Formula, Symmetry, Theory, Modulus of elasticity in shear [GPa], Young's modulus of elasticity [GPa]
V5Ni2Ru, P-4m2, r2SCAN, 110, 284
Mo3O2S4, Cm, r2SCAN, 28, 69
WTi5Zr3AlO20, P1, r2SCAN, 85, 222
Er3Ru2GaGe2, Cmcm, r2SCAN, 55, 142
Pd3NbTe, Pmmn, r2SCAN, 32, 78
Sn4Pt8Hf7Sb4, I-4m2, r2SCAN+rVV10, 62, 163
Al16Zn7PbO32, P-43m, r2SCAN, 92, 241
Tb18Pb8I18Cl, P-3m1, r2SCAN+rVV10, 13, 34
YB, R-3m, r2SCAN+D4, 31, 82
RhTe2, Pnma, r2SCAN+rVV10, 39, 101
AlGa3Ir4, Im-3m, r2SCAN, 75, 205
NaFe4Pt2, P42/mnm, r2SCAN, 38, 104
VNiNaO4, R-3, r2SCAN+U, 34, 88
BiCs3Se4, P2_12_12_1, r2SCAN+rVV10, 6, 17
MgZn8P2Se6, Imm2, r2SCAN+rVV10, 32, 82
CuAl2SiO6, P1, r2SCAN+U, 86, 230